compound, symmetry, system, functional, ionization potential (IP) [eV]
Mg4Al6O12Te, I-43m, (110) surface, DFT (r2SCAN), 5.5
Sr6P3N, P21/c, (010) surface, DFT (r2SCAN), 2.4
Cs3Fe2F9, P63/mmc, (0001) surface, r²SCAN+U, 7.3
monoclinic YAlSe3, "P21/c, no. 14", (100) slab, r²SCAN+rVV10, 6.7
orthorhombic MgZn3O4, "Pmc21, no. 26", (010) slab, DFT (r2SCAN), 5.9
orthorhombic CuHg2BS4, "Pmn21, no. 31", (110) slab, DFT (r2SCAN), 5.5
orthorhombic MgP2, "Pna21, no. 33", (100) slab, DFT (r2SCAN), 4.6
monoclinic ZrNbO4, "C2/m, no. 12", (010) slab, DFT (r2SCAN), 3.8
trigonal MgZnO2, "P3m1, no. 156", (11-20) slab, DFT (r2SCAN), 5.8
monoclinic Ba6Si2O, "P21/c, no. 14", (010) slab, DFT (r2SCAN), 2.0
ScSb3Te6, R-3m, (0001) surface, r²SCAN+rVV10, 5.3
Ca5Si2N6, C2/m, (11-2) surface, DFT (r2SCAN), 2.8